Calculated properties

Formula & Space group & Functional & Volume per atom [A^3/atom] \\
\hline
Hg$_3$Zn$_3$S$_2$Se$_4$ & No. 156 & optB88-vdW & 26.0 \\